Simulation summary

r2SCAN meta-GGA run on Sc2GeTe4 (C2/m) finished: frequency of the lowest Γ-point optical mode (negative values denote imaginary frequencies) = 49.95 1/cm, Tr(κL)/3 at 300 K = 0.913 W/(m K), κl,avg (300 K, no isotope scattering) = 0.915 W/(m K)
PET-OMat-S (machine-learned potential) run on AuCs5I4 (I4/mmm) finished: frequency of the lowest Γ-point optical mode (negative values denote imaginary frequencies) = 11.37 1/cm
HSE06 hybrid DFT run on Ni3CuAl2 (P4/mmm) finished: frequency of the lowest Γ-point optical mode (negative values denote imaginary frequencies) = 145.4 1/cm
MACE-MPA-0 (machine-learned potential) run on Pd3CdMgSi (R3m), uniaxial strain ∥ [1-100]: +0.8% finished: frequency of the lowest Γ-point optical mode (negative values denote imaginary frequencies) = -38.53 1/cm